Cu2InAlS2TeSe [No. 1]
functional: r2SCAN-L
remark: doubtful: it includes the strain energy of another functional's geometry
formation energy: -0.61 eV per atom

Hf3Pt [Pm-3n]
functional: GGA-PBEsol
formation energy: -0.56 eV per atom

HfNbAg [I4mm]
functional: LDA
formation energy: 0.03 eV per atom

BaIn2B2O7 [No. 63]
functional: r2SCAN-L
remark: doubtful: it includes the strain energy of another functional's geometry
formation energy: -2.30 eV per atom

Sr5Se2S2Te [No. 71]
functional: PET-OMat-S (machine-learned potential)
formation energy: -2.00 eV per atom

FeCo4Pd [No. 191]
functional: PET-OMat-S (machine-learned potential)
formation energy: 0.06 eV per atom

Ti3GeO [No. 221]
functional: r²SCAN
remark: doubtful
formation energy: -1.33 eV per atom

Y2Ni3RhB4C2 [No. 21]
functional: MACE-MPA-0 (machine-learned potential)
formation energy: -0.56 eV per atom

SrGeS2O8 [R-3m]
functional: MACE-MPA-0 (machine-learned potential)
formation energy: -1.85 eV per atom

In2B2P3As [No. 156]
functional: r²SCAN
formation energy: 0.02 eV per atom

NbMo2Se4Te2 [No. 156]
functional: rev-vdW-DF2
formation energy: -0.54 eV per atom

Sc6PtTe2 [No. 189]
functional: SCAN+rVV10
remark: doubtful: it includes the strain energy of another functional's geometry
formation energy: -1.02 eV per atom

Zr5C4 [No. 166]
functional: GAM
formation energy: -0.25 eV per atom

Pt5Li4 [No. 139]
functional: GAM
formation energy: -0.20 eV per atom

Cd3HgS3Se [P4/mmm]
functional: GGA-PBEsol
formation energy: -0.39 eV per atom

Sr3Sb2O4Te2 [No. 166]
functional: r2SCAN+D3(BJ)
remark: doubtful: it includes the strain energy of another functional's geometry
formation energy: -1.78 eV per atom

GaAlN2 [No. 186]
functional: r2SCAN+D3(BJ)
formation energy: -0.95 eV per atom

CsReCl6 [No. 166]
functional: r²SCAN
formation energy: -1.20 eV per atom

BaCu2TiS4 [No. 23]
functional: GGA-PBEsol
formation energy: -1.11 eV per atom

dehydroxylated pyrophyllite (Al2Si4O11)
functional: PBEsol+D3(BJ)
remark: doubtful: it includes the strain energy of another functional's geometry
formation energy: -2.82 eV per atom

BaAg2MnS4 [No. 23]
functional: MACE-MPA-0 (machine-learned potential)
remark: doubtful: it relaxed to a cell whose proportions differ from the given one's by over 8%
formation energy: -0.73 eV per atom

In6AlSb3As4 [No. 160]
functional: mBEEF
formation energy: -0.03 eV per atom

KZn2I5 [No. 5]
functional: SCAN
remark: doubtful: it includes the strain energy of another functional's geometry
formation energy: -1.03 eV per atom

WV3P4 [Pm]
functional: GGA-PBEsol
formation energy: -0.82 eV per atom